DFT (r2SCAN) run on AlErMn (Imma) finished: E_form = -0.4 eV per atom
DFT (r2SCAN) run on Ca2LaPt2 (P2_1/m) finished: density = 7.26 g cm⁻³, signed distance to the hull of all other phases (positive above) = 28 meV/atom, cohesion energy = 4.86 eV per atom, electronic DOS g(E_F) = 0.50 per eV per atom
DFT (r2SCAN) run on ClMg2N (R-3m) finished: net magnetic moment μ = 0.0 Bohr magnetons per atom
DFT (r2SCAN) run on Al2BaH8(101) surface (P4/mnc) finished: surface energy = 0.2 J/m²
DFT (r2SCAN) run on Al3Sb3Ti10 (P-62m) finished: G = 61 GPa, Young modulus = 158 GPa
DFT (r2SCAN) run on spinel Y2MgS4 (Fd-3m) finished: net magnetic moment μ = 0.0 Bohr magnetons per atom
r2SCAN+rVV10 run on AsSe2 (C2) finished: density = 4.87 g cm⁻³, signed distance to the hull of all other phases (positive above) = 15 meV/atom, cohesion energy = 2.92 eV per atom
DFT (r2SCAN) run on YNb2O5N (P1) finished: E_form = -2.9 eV per atom